Crystal & Space group & Case & Theory & Remark & Result & measured \\
\hline
Ba5Se2I6 & C2/m, No. 12 & - & r²SCAN+rVV10 & - & me* 0.83 m₀ & - \\
La3Te2S2 & C2/m & - & r2SCAN & - & formation enthalpy -2.14 eV per atom & - \\
Li3MoO3Cl3 & R3, No. 146 & - & DD-r²SCANH & - & theoretical min. direct gap 5.263 eV & - \\
W2GaC & R-3m, No. 166 & - & HSE06 & - & theoretical E_gap 0.00 eV & - \\
gamma-Mg2GeO4 & - & at a pressure of 10 GPa & WC & doubtful & mh* (harmonic average over directions) 0.893 m₀ & - \\
Cu6Pd2BiSb & P-6m2, No. 187 & - & BLYP & doubtful: it includes the strain energy of another functional's geometry & formation enthalpy 0.30 eV per atom & - \\
MnHg3Se4 & P-43m, No. 215 & biaxially strained by +0.5% in the (111) plane & PBEsol & - & density of states within about 0.2 eV of the Fermi energy 0.063 states/eV per atom; spin polarisation near the Fermi level 63.34 %; largest atomic spin magnetic moment 4.146 μB; magneto-crystalline anisotropy energy per atom (positive values indicate an easy axis) 0.000 meV atom⁻¹; Ku -0.002 MJ/m³; ΔE vs. the undeformed cell 0.308 meV atom⁻¹ & - \\
TiO2 & P63/mmc, No. 194 & - & HSE06 & - & theoretical min. direct gap 4.925 eV; median ħω of optical transitions 8.319 eV & TiO2 (anatase, I41/amd): smallest direct gap = 3.5 eV \\